DFT results

Formula & Space group & System & Theory & Result \\
\hline
Nb3CoC4 & Pm-3m & - & HSE06 & heat of formation -0.26 eV atom⁻¹ \\
Cu2FeAlO4 & P-3m1 & (10-10) surface, 7.3 Å film & r2SCAN+rVV10 & ionization potential 4.90 eV \\
Mn$_{4}$NbW & P$\bar{3}$m1 & - & PET-OMat-S (machine-learned potential) & second-order elastic constant C$_{44}$ 70.90 GPa; Poisson's ratio ν$_{H}$ in the Hill approximation 0.351; v$_{L}$ (polycrystal) 5.507 km s⁻¹; speed of sound (shear waves, polycrystal) 2.635 km s⁻¹; θ$_{D}$ from elastic constants 377.3 K \\
PrSF & P4/nmm & (100) surface, 3.9 Å film & PBEsol+SOC & electron work function 4.70 eV \\
CaGe$_{4}$In$_{2}$Ir$_{4}$ & - & film, in (001) orientation,, about 13 Å thick (on the ordered crystal's own axes), with Si for the outermost Ge & HSE06 & calculated band gap 0.00 eV \\
Y2CoMnO6 & P21/c & (010) surface, 5.6 Å film & r2SCAN & mean NN distance 1.928 Å; height difference between the highest and lowest nuclei in the film 4.524 Å; shortest interatomic contact 1.813 Å \\
Nb$_{8}$Ta$_{3}$ & C2/m & (001) slab, 12.4 Å film & r2SCAN+SOC & DOS within ~0.2 eV of E$_{F}$ 1.250 states/eV per atom \\
Ca$_{2}$InIr$_{2}$ & - & film, in (100) orientation,, about 10 Å thick (on the ordered crystal's own axes), with Y for the outermost Ca & LDA & DOS within ~0.2 eV of E$_{F}$ 0.529 states/eV per atom \\